{"formula": "Na4TlI5", "sg": "Immm", "case": "(010) surface, 13.2 Å film", "xc": "DFT (PBEsol)", "EA [eV]": 2.12}
{"formula": "CNTiV", "sg": "R3m", "case": "phosphorus on the nitrogen site (P_N) (next to 6 Ti), site fraction 1/8", "xc": "r²SCAN+D3(BJ)", "electronic DOS in a window of about ±0.4 eV centered on the Fermi energy [states/eV per atom]": 0.480}
{"formula": "Nb2ScSi2", "sg": "P4/mbm", "case": "(100)-oriented surface, 10.3 Å thick film", "xc": "r2SCAN meta-GGA", "average nearest-neighbour interatomic distance [Å]": 2.563, "distance between the top and bottom atomic planes of the slab [Å]": 8.883, "minimum distance between any two atoms [Å]": 2.427}
{"formula": "Ni9Sb2Si", "sg": "P4/mmm", "case": "neutral vacant antimony site (VSb), 48-atom supercell", "xc": "SG4", "electronic DOS in a window of about ±0.4 eV centered on the Fermi energy [states/eV per atom]": 0.742}
{"formula": "TaTe8V2W", "sg": "Imm2", "xc": "rVV10", "electronic DOS in a window of about ±0.4 eV centered on the Fermi energy [states/eV per atom]": 0.567, "spin polarization near EF [%]": -5.11, "max. atomic spin moment ms [Bohr magnetons]": 1.007}
{"formula": "Ge3Si11", "sg": "Cm", "xc": "r2SCAN meta-GGA", "computed largest eigenvalue gap in the neighborhood of the Fermi level [eV]": 0.741, "computed energy of the lowest unoccupied state relative to the highest occupied state [eV]": 0.741}
{"formula": "AsBaCu", "sg": "I41md", "case": "antimony on the arsenic site (SbAs), site fraction 1/10", "xc": "HSE06 hybrid DFT", "substitution energy E_sub [eV]": 0.27}
{"formula": "Cu2HgGeSSe3", "sg": "Cm", "case": "Zn substituting for Cu, 1 in 8", "xc": "HSE06 hybrid DFT", "computed largest eigenvalue gap in the neighborhood of the Fermi level [eV]": 0.510, "computed energy of the lowest unoccupied state relative to the highest occupied state [eV]": 0.000}
{"formula": "La12ScY3", "sg": "P4/mmm", "case": "neutral native lanthanum interstitial (La_i), 32-atom supercell", "xc": "r2SCAN meta-GGA", "maximum change in position of a host atom [Å]": 2.424}
{"formula": "Ni3AuZn2", "sg": "P4/mmm", "case": "(101) surface, 8.0 Å film", "xc": "rMS-RPBEl", "remark": "doubtful: it includes the strain energy of another functional's geometry", "surface energy σ [J/m²]": 1.67}
{"formula": "Au2BaCa2", "sg": "I4/mmm", "case": "copper on the gold site (CuAu), site fraction 1/10", "xc": "HSE06 hybrid DFT", "substitution energy E_sub [eV]": 1.47}
{"formula": "As4Cd4GeP4Si3", "sg": "P1", "xc": "PBE0", "computed energy gap [eV]": 2.45}
{"formula": "Rh2Cu2Zn3", "sg": "R-3m", "case": "(0001) surface, 18.1 Å film", "xc": "r2SCAN meta-GGA", "electronic DOS in a window of about ±0.2 eV centered on the Fermi energy [states/eV per atom]": 0.474}
{"formula": "Cl3CrRb", "sg": "C2/c", "case": "(110)-oriented surface, 12.0 Å thick film", "xc": "vdW-DF2", "remark": "not the ground state", "max. atomic spin moment ms [Bohr magnetons]": 3.834}
{"formula": "Rh5Cu", "sg": "P4/mmm", "case": "(101) surface, 10.4 Å film", "xc": "HSEsol", "WF [eV]": 4.76}
{"formula": "UCuPO", "sg": "P4/nmm", "case": "(100) surface, 5.6 Å film", "xc": "LDA+U", "magnetic moment [μB per atom]": 0.51}